First-principles data

| compound | symmetry | functional | net spin moment [μB/atom] |
|---|---|---|---|
| MnPd3O8 | R-3m | r2SCAN | 0.0 |
| orthorhombic Cu3B6O12·H2O | Fdd2 | r2SCAN+U | 0.1 |